Simulation summary

With r2SCAN, we obtain for In₂GaAl₂P₅ (R3m) (+1.2% uniaxial strain along [1-100]) a cell volume per atom of 23 Å^3/atom.
With r2SCAN, we obtain for Zr₃NbN₄ (P4/mmm) a cell volume per atom of 12 Å^3/atom.
With PET-OMat-S (machine-learned potential), we obtain for Cr₃MnSe₄ (P2/m) (+3.6% uniaxial strain along [100]) a cell volume per atom of 20 Å^3/atom.
Calculations on ordered MoS₁.₇₅Se₀.₂₅ (Pm) (+0.75% uniaxial strain along [010]) with PBE+D3(BJ) yield a maximum first-shell Se–neighbour separation r_max of 2.523 Å and an average strain perpendicular to the loading direction of -0.138 %.